DFT results

layered hexagonal ZnO doped with 4.17 cat% Be, held flat, no applied stress, one SQS realization with cell contents Zn$_{46}$Be$_2$O$_{48}$
functional: r2SCAN+rVV10
effective coordination number of Zn: 4.3
mean bond length around Zn: 2.014 angstrom
effective coordination number of Be: 3.0
mean bond length around Be: 1.645 angstrom
effective coordination number of O: 4.0
mean bond length around O: 1.978 angstrom

adsorbed layer of NH on Si-terminated NbSi$_2$(10$\bar{1}$2), slab area 1.53 × 10⁻¹⁴ cm² per cell
functional: rev-vdW-DF2
remark: not checked against measurements; the surface itself rearranges; lies above a mixture of thinner and denser layers in rev-vdW-DF2
E$_f$ per adsorbate at 11.7 nm⁻² (average, referenced to NH$_3$(g) and H$_2$(g)): -0.55 eV

gas-phase reaction GeCl3(OMe) → GeCl3 + OMe
functional: a collision-limit estimate on ωB97M(2)//PBE0-D3(BJ)
remark: not checked against measurements
upper limit of log10 k∞ (k∞ in s⁻¹) at 200 °C: -21.5
upper limit of log10 k∞ (k∞ in s⁻¹) at 300 °C: -14.5
upper limit of log10 k∞ (k∞ in s⁻¹) at 400 °C: -9.6

gaseous Zn(SiH3), name: (silyl)zinc
functional: ωB97M-V//ωB97X-D3(BJ)
contribution of zinc 4s atomic orbitals to the molecular orbital that loses an electron on vertical ionization: 42 %
contribution of silicon 3p atomic orbitals to the molecular orbital that loses an electron on vertical ionization: 30 %
contribution of silicon 3s atomic orbitals to the molecular orbital that loses an electron on vertical ionization: 9 %
fraction of the orbital vacated by vertical ionization not spanned by the occupied free-atom shells: 16 %
r$_{rms}$ (ionized orbital, vertical ionization): 2.1 angstrom

the reaction CNH2* → CNH* + H* on W(110)
functional: rev-vdW-DF2
remark: not checked against measurements
reaction energy for separately adsorbed reactants and products: -0.57 eV

amorphous In-Ga-Zn-O (In:Ga:Zn = 2:1:2), In atom (bonded to 5 O; to 6 O without the defect; 2.37 Å from the defect) at an O vacancy (charge +2; the missing O was bonded to 2 In, 1 Ga and 1 Zn; nearest metals Zn at 1.9 Å, Ga at 2.0 Å, In at 2.4 Å, In at 2.6 Å and Ga at 3.3 Å)
functional: HSE06 on r2SCAN geometries
remark: such values missed their lab check, which had only other elements; a learned potential made the glass
C_Q (e²qQ/h) of ¹¹⁵In: 326 MHz

SiCl$_4$* dissociation to SiCl$_3$* + Cl* at the (0001) surface of ruthenium
functional: RPBE//rev-vdW-DF2
remark: not checked against measurements
reaction energy for separately adsorbed reactants and products: -2.21 eV

(Zn, Hf)-codoped w-GaN with Zn on 16.7% and Hf on 16.7% of cation sites, no applied stress, one SQS realization with cell contents Ga$_{32}$Zn$_8$Hf$_8$N$_{48}$
functional: r2SCAN
remark: the same calculation in HSE06 missed its lab check
calculated electronic band gap (counting any defect levels): 1.69 eV

clean Cu(111), etch step CCl4(g) → CCl3 (on 3 Cu) + Cl (on 3 Cu), where the CCl3 is held only through its Cl, with no bond from its C to the surface (CCl4 breaking its C-Cl bond), periodic surface cell, 0.88 nm² in area
functional: RPBE//r2SCAN+rVV10
remark: not checked against measurements
adsorption energy E$_{ads}$ prior to reaction, with negative values for exothermic adsorption: 0.60 eV

anti-aligned van der Waals bilayer of PtS$_2$ with an AbC bottom layer and a CbA top layer, bottom-up stacking notation, uppercase anions
functional: HSE06-D3(BJ) on r2SCAN+rVV10 geometries
remark: not checked against measurements; sensitive to the layer spacing, which this method didn't relax
total energy minus that of the AbC AcB-stacked structure: 168.92 meV per unit cell

amorphous In-Ga-Zn oxide (In:Ga:Zn = 1:2:1), In atom (neighbours O at 2.15, 2.15, 2.17, 2.18 and 2.18 Å; nearest metal Zn at 2.90 Å), defect-free, quenched sample 4
functional: HSE06 ΔSCF on r2SCAN geometries
remark: not checked against measurements; a learned potential made the glass
In 3d core-level binding energy shift relative to the In average in the defect-free film: 0.62 eV

8-formula-unit anatase TiO$_2$ cell containing 2 Al_Ti and 1 oxygen vacancy (V_O), one special quasirandom structure, unstressed, P$\bar{1}$, a ≤ b in the ideal anatase setting, single-domain constant-strain response at 0 K
functional: r2SCAN+rVV10 with PBEsol's Born charges and ε∞
remark: this method missed its lab check; the anatase cell is partly reconstructed
large-signal ε$_r$ (E ∥ b, ±1 MV/cm): 21.1
b-axis polarisation at 1 MV/cm relative to zero field: 1.78 μC/cm2
stored energy density U under an electric field of 1 MV/cm along b: 0.89 J/cm³

amorphous In-Ga-Zn oxide (In:Ga:Zn = 10:1:1), O atom (bonded to 4 In; 2.68 Å from the defect) at an O vacancy (charge +2; the missing O was bonded to 4 In; nearest metals In at 2.3 Å, In at 2.4 Å, In at 2.4 Å, In at 2.8 Å and In at 3.4 Å)
functional: LAK on r2SCAN geometries
remark: such values missed their lab check; a learned potential made the glass; the sign means little, as η is near 1
nuclear quadrupole coupling constant C_Q of ¹⁷O: -2.16 MHz

Si(111) covered by 1 ML H (one per top Si atom), etch step (*Si)GeH2(OH) + HF(g) → *SiH + GeH2F(OH)(g) (HF breaking the last Ge-Si back bond), periodic surface cell, 1.15 nm² in area
functional: RPBE//r2SCAN+rVV10
remark: not checked against measurements
adsorption energy E$_{ads}$ prior to reaction, with negative values for exothermic adsorption: -0.29 eV
ΔE$_r$ from isolated reactants to desorbed products: -0.49 eV
energy change from the separated reactants to the products as adsorbed, desorption not included: -0.32 eV
product desorption energy: -0.17 eV

α-quartz silica, $\mathrm{P_{Si}}$-$\mathrm{V_{O}}$, lowest-energy configuration for each charge state
functional: r2SCAN
remark: depends on the cell's size; not checked against measurements
lowest principal value of the defect elastic dipole, q = -1, Fermi energy at the valence-band maximum (expansion positive): -12.0 eV
intermediate principal double-force moment of the defect (elastic dipole, positive = expansive), charge -1, Fermi level at the top of the valence band: 2.6 eV
maximum eigenvalue of the elastic dipole tensor P$_{ij}$ for q = -1 and E$_F$ = E$_{VBM}$ (positive = expansive): 7.0 eV

amorphous ternary oxide containing indium and gallium in a mole ratio of 1 to 1, O atom (bonded to 2 In and 1 Ga; 3.83 Å from the defect) at interstitial H (charge +1; as a hydroxyl; nearest metals In at 2.7 Å, In at 2.7 Å, In at 2.9 Å, Ga at 2.9 Å and In at 3.0 Å)
functional: HSE06 on r2SCAN geometries
remark: such values missed their lab check; a learned potential made the glass
nuclear quadrupole coupling constant C_Q of ¹⁷O: 4.02 MHz